DFT results

tetragonal Rh$_{2}$InSi (P4/mmm), neutral point defect Si$_\text{In}$, 32-atom cell by DFT-PBEsol => density of states within about 0.4 eV of the Fermi energy 0.365 states/eV per atom
orthorhombic GaAl$_{3}$PAs$_{3}$ (Pmm2) by hybrid DFT (HSE06) => calculated largest energy gap near the Fermi level 2.034 eV, calculated E$_{gap}$ (HOMO-LUMO) 2.034 eV
orthorhombic Sr$_{2}$CdO$_{3}$ (Immm) by MACE-MPA-0 (machine-learned potential) => bulk modulus 79 GPa
Ti8SiC3 (R-3m), Ta substituting for Ti (3-fold site), 1 in 16 by hybrid DFT (HSE06) => density of states within about 0.4 eV of the Fermi energy 0.454 states/eV per atom
tetragonal magnesium orthotitanate (P4$_{1}$22), vanadium substituting for magnesium (6-fold site), 1 in 8 by N12 => total magnetization of the cell 3 μB, highest spin moment of any atom 1.984 μB
tetragonal La$_{5}$Ag$_{4}$Zn (P4/mmm) by DFT-PBEsol => density of states within about 0.4 eV of the Fermi energy 1.037 states/eV per atom
monoclinic Fe$_{2}$AlCd$_{11}$ (Cm) by DFT (r2SCAN) => density 8.110 g/cm^3, mean nearest-neighbour distance 2.722 Å, cell length a 7.157 Å, length of lattice vector b 8.411 Å, unit-cell edge length c 9.358 Å, angle between the a and c axes of the conventional cell 91.39 degrees
La2Cu3Ga6 (P-62m), (10-10) surface, 19.7 Å film by HISS => density of states within about 0.2 eV of the Fermi energy 0.464 states/eV per atom